Computed values

| Crystal | Case | Theory | Remark | Result |
|---|---|---|---|---|
| reaction Ti(C6H6)2* → Ti(cyclo[CCHCHCHCHCH])(C6H6)* + H* on Si-terminated TiSi(210) (axes b < c < a) | - | RPBE//rev-vdW-DF2 | - | Ea from the adsorbed reactant 1.09 eV; ETS relative to the gas-phase reactant 1.19 eV |
| the reaction HCl* → Cl* + H* on Mo(110) precovered with 8.0 Cl per nm² | 1.12 nm² cell | RPBE//rev-vdW-DF2 | the layer rearranges into a higher form than its reference, and a lower one may exist; the saddle is mainly another motion than the bond's breaking | Ea from the adsorbed reactant 0.81 eV; transition-state energy relative to the separately adsorbed products 1.51 eV |